Computed values

compound & space group & functional & remark & ΔHf [eV per atom] \\
\hline
HfZr2MoO8 & Pmm2 & revPBE & doubtful: it includes the strain energy of another functional's geometry & -2.76 \\
Fe2CoPtNi8 & Amm2 & PET-OMat-S (machine-learned potential) & - & -0.07 \\
ScFe5Sn2C2 & I4/mmm & PBE & not the ground state & 0.00 \\
zirconium germanate & P2_1/c & r2SCAN & - & -2.67 \\
W5Ge4Si6 & Cm & r2SCAN & doubtful: it includes the strain energy of another functional's geometry & -0.11 \\
Be2ZnCl6 & C222 & r2SCAN & - & -1.42 \\
GeScGaSe4 & I-4m2 & PBEsol & doubtful: it includes the strain energy of another functional's geometry & -0.76 \\
VPtSe2Te2 & P3m1 & LDA & doubtful: it includes the strain energy of another functional's geometry & -0.37 \\
Ta2WC3 & C2/m & r2SCAN+SOC & doubtful: it includes the strain energy of another functional's geometry & -0.40 \\
PbSi5C4Ge2 & R3 & LDA & - & 0.37 \\
Sc2InGaN4 & C2 & LDA & - & -1.23 \\
Sr2CaMn2O7 & Cmcm & PBE+U & - & -2.61 \\